First-principles data

- tungsten triboride (10-11) [P-3m1]: r²SCAN work function 4.7 eV